Computed values

Q: What does GGA-PBEsol give for a MgYScAl(110) slab (space group F-43m) (10.0 Å thick film)?
A: The work function φ is 3.91 eV.

Q: What does HSE give for a MnAl(110) slab (space group Pm-3m) (14.4 Å thick film)?
A: The work function φ is 4.27 eV.

Task: estimate the HSEsol result for a SrIr$_2$In$_2$(100) slab (space group P4/nmm) (4.5 Å thick film).
Answer: work function φ 3.15 eV

Q: What does GGA-PBEsol give for the (110) surface of Hf5Pd3 (space group P4/mmm) (6.9 Å film)?
A: The work function φ is 3.89 eV.